Calculated properties

- Na2CoU2(C2O4)6·4H2O (P-1): r2SCAN+U energy above hull 46 meV/atom, density 3.35 g/cm³
- Ca11Si4O18S (I4/mmm): r2SCAN r2SCAN gap without the coupling 4.18 eV
- Rb2PbNiCl6 (rubidium lead nickel chloride) (Fm-3m): HSE06 computed least direct gap 3.43 eV, computed band gap with spin-orbit coupling 3.19 eV
- La5CuS8 (I-4): r2SCAN shifted to the HSE06 gap refractive index at 589 nm (across c) 2.81, refractive index at 589 nm (along c) 2.75